Within HSE, MgPt2In in I4/mmm is found to have a calculated band gap of 0.00 eV.
the orthorhombic Mo3CoNi2Si3 (100) surface in #44 (3.7 Å film) was studied in r²SCAN+rVV10, where its calculated band gap equals 0.00 eV.
A freestanding sheet of monoclinic YGaI4 in #12 (2 layers) was studied in HSE, where its calculated band gap equals 1.99 eV.
Within HISS, the monoclinic ZrNbNiP (010) surface in #11 (7.1 Å film) is found to have a calculated band gap of 0.00 eV.
the monoclinic Sc6BiSe3 (010) surface in #11 (7.7 Å film) was studied in r²SCAN, where its calculated band gap equals 0.00 eV.
Within HSE, tetragonal SrPt4Ga2 in #136 is found to have a calculated band gap of 0.00 eV.
Within HSE, the (100) surface of Rb2MgCl2Br2 in I4/mmm (10.0 Å film) is found to have a calculated band gap of 4.98 eV.
Within r²SCAN+rVV10, TiMnPtAl in F-43m is found to have a calculated band gap of 0.49 eV.